Ti2V3P5 in Cmcm, orthorhombic
functional: r²SCAN+rVV10
signed distance to the hull of all other phases (positive above): 26 meV atom⁻¹

Nb4C3N in R-3m, rhombohedral
functional: DFT-r2SCAN
signed distance to the hull of all other phases (positive above): 21 meV atom⁻¹
density of states at the Fermi level: 0.27 per eV per atom

Zn2Sn2As3P in P1, triclinic
functional: r²SCAN+rVV10
signed distance to the hull of all other phases (positive above): 2 meV atom⁻¹

Mg2O in P-3m1, trigonal
functional: DFT-r2SCAN
signed distance to the hull of all other phases (positive above): 34 meV atom⁻¹
density of states at the Fermi level: 0.14 per eV per atom

Li2Y2Ge2Mo9O24 in R3m
functional: r²SCAN+rVV10
signed distance to the hull of all other phases (positive above): 37 meV atom⁻¹

AlSi3C3N in P3m1, trigonal
functional: DFT-r2SCAN
signed distance to the hull of all other phases (positive above): 34 meV atom⁻¹
cohesive energy per atom: 6.25 eV per atom

FeTiO3F in Cc, monoclinic
functional: r²SCAN+U
signed distance to the hull of all other phases (positive above): 18 meV atom⁻¹

Ti2Co3CuGa2 in P42/mcm
functional: DFT-r2SCAN
signed distance to the hull of all other phases (positive above): 18 meV atom⁻¹

Pb5Ti6SnO18 in P4mm, tetragonal
functional: r²SCAN+rVV10
signed distance to the hull of all other phases (positive above): 20 meV atom⁻¹

RhTi4N3 in P63/mmc, hexagonal
functional: DFT-r2SCAN
signed distance to the hull of all other phases (positive above): 71 meV atom⁻¹
density of states at the Fermi level: 0.44 per eV per atom

molybdenum triselenide in P1, triclinic
functional: r²SCAN+rVV10
signed distance to the hull of all other phases (positive above): 16 meV atom⁻¹
cohesive energy per atom: 4.08 eV per atom

copper(II) pyrophosphate in P-1, triclinic
functional: r²SCAN+rVV10
signed distance to the hull of all other phases (positive above): 33 meV atom⁻¹